1. In-Ga-Zn oxide (amorphous, 1:4:1 metal atomic ratio), Zn atom (with a share of the trapped electrons; neighbours O at 1.89, 1.96 and 2.49 Å; nearest metal Ga at 2.40 Å; 1.46 Å from the defect) at an O vacancy (charge 0; the missing O was bonded to 1 Ga and 2 Zn; nearest metals Zn at 1.5 Å, Ga at 1.7 Å, Zn at 1.9 Å, Ga at 3.2 Å and In at 3.6 Å): HSE06 ΔSCF on r²SCAN geometries (remark: not checked against measurements; a learned potential made the glass; includes a lasting rearrangement of the glass) core-level Zn 2p binding-energy shift (relative to its element's mean in the defect-free film) 0.49 eV
2. HfZrO4 (Pc), Ga on Hf's site next to a vacancy of O, on the O site with 2 Hf + 1 Zr neighbours at a mean 2.11 Å, net spin 1 μB at charge +2 and 0 μB at charge +1: DFT-HSE06 (remark: such energies were too low in their lab check) vertical emission energy if radiative (electron capture at charge +2) 3.68 eV